Computed values

crystal	space group	case	method	remark	result
amorphous In-Ga-Zn oxide (In:Ga:Zn = 2:1:1)	-	In atom (bonded to 5 O; 3.04 Å from the defect) at an O vacancy holding one H (charge -1; as H on metal; the missing O was bonded to 1 In and 2 Ga; nearest metals Ga at 1.8 Å, In at 2.1 Å, Ga at 2.7 Å, In at 3.2 Å and Zn at 3.3 Å)	DFT (r2SCAN)	not checked against measurements; a learned potential made the glass; it may ionize in a larger cell; metals trap two of the electrons, and in HSE06 such forms are almost never as stable as charge +1; includes a lasting rearrangement of the glass; without the cell's charged background, about 0.2 eV higher per unit of positive charge; with the core hole its sign may differ	initial-state ΔBE(In 1s) vs. the In mean in the defect-free film 0.18 eV; ΔEB(In 1s, initial state) with respect to the same site in the defect-free cell 0.02 eV
wz-GaN with Sc on 33.3% of all cation sites, added plane by plane to adjacent (0001) layers	-	stress-free, Ga32Sc16N48 cell	DFT (LDA)	the same calculation in r2SCAN+rVV10 missed its lab check	high-frequency dielectric constant perpendicular to the c axis 6.26; high-frequency dielectric constant parallel to the c axis 6.27
CH3NH adsorbed on N/Ti-terminated TiN(100)	-	-	optB88-vdW//rev-vdW-DF2	the same calculation in rev-vdW-DF2 missed its lab check	formation energy referenced to gas-phase CH₄, NH₃ and H₂ 0.40 eV
bare Mo(110)	-	Al atom (in CH3Al; bonded to C, and to 4 Mo of the surface) of the adsorbed product of the step AlMe2* → AlMe* + Me* (earlier: AlMe3 monomer dissociates at its bond to Me), coverage 0.89 per nm²	r2SCAN ΔSCF on r2SCAN+rVV10 geometries	its lab check passed, but had no case like this; its calibration, in a metal, may not carry over; the product may have lower forms	Al 2p3/2 XPS peak position on a Fermi-referenced binding-energy scale calibrated with one measured line 71.91 eV
a-InGaZnO₄ at a low density of 5.53 g/cm³	-	O atom (bonded to 3 In and 1 Zn; 3.37 Å from the defect) at interstitial H (charge -1; as H on metal; nearest metals Zn at 1.7 Å, In at 1.9 Å, Zn at 3.0 Å, Ga at 3.3 Å and Ga at 3.5 Å)	LAK on r2SCAN geometries	such values missed their lab check; a learned potential made the glass; usually not the lowest form at this charge	¹⁷O quadrupole coupling C_Q (eQV_zz/h) -2.06 MHz
reaction WBr5(g) → W(s) + 5/2 Br2(g)	-	-	ωB97M-V with measured sublimation enthalpies	this method missed its lab check	ΔHr at 298 K 2.52 eV
CoSi (cobalt monosilicide)	P2₁3	Ag substituting for Co	PBEsol + defect scattering theory	not checked against measurements; only the initial slope, as a whole at.% may add far less; may not be converged with the cell's size	residual resistivity per atomic percent in the dilute limit 236 μΩ cm per at.%
CH₂CHC(O)CHCHCHCH* → CH₂CHC(O)CHCHCHC* + H* on Ni(111)	-	-	rev-vdW-DF2	this method missed its lab check; close to its periodic image, so may depend on the cell's size	ETS − EIS, with the adsorbed reactant as initial state 0.57 eV
α-cristobalite SiO₂(101) surface with 4.9 single silanol groups per nm²	-	band of the O-H stretch of OH bonded to Si (the higher in wavenumber of 2 such; 2 modes per cell) at the reacting site after the step Hf-O-H* + HfCl4 → Hf-O-HfCl3* + HCl (earlier: HfCl4 binds at O-H and loses Cl as HCl, then H2O replaces the grafted group's Cl with OH, releasing HCl (three times)), 1.6 nm² cell	r2SCAN+rVV10	such values missed their lab check in r2SCAN+rVV10; the product may have lower forms	intensity-weighted band centre (harmonic) 3795 cm⁻¹; anharmonic wavenumber estimated from a Morse potential 3606 cm⁻¹; ω_harm (D in place of H) 2764 cm⁻¹
Cl on N's site in a stack of orthorhombic Hf0.5Zr0.5O2 between TiN(111) electrodes with 5.6 more O per nm²	-	0.9 Å inside the electrode from interface 1, at a site bonded to 6 Ti, 6.3×10¹³ per cm²	DFT-PBEsol	one site in one model; not checked against measurements	E_f at the electrode's EF (Cl₂ and N₂ molecule references) 4.19 eV
the reaction Pt(CH3)3(Cp)* → Pt(CH2)(CH3)2(Cp)* + H* on Si-terminated PtSi(011) (axes b < a < c)	-	-	harmonic transition-state theory on RPBE//rev-vdW-DF2	-	log10 of the reverse rate constant in s⁻¹ at 300 °C, per site at unit coverages -11.1; base-10 logarithm of the reactive sticking coefficient at 300 °C -18.2
gas-phase reaction Li(OiPr) → Li + OiPr	-	-	a collision-limit estimate on ωB97M(2)//PBE0-D3(BJ)	not checked against measurements	log10 of an upper bound on the high-pressure rate constant in s⁻¹ at 200 °C -25.3; log10 of an upper bound on the high-pressure rate constant in s⁻¹ at 300 °C -18.0; log10 of an upper bound on the high-pressure rate constant in s⁻¹ at 400 °C -12.9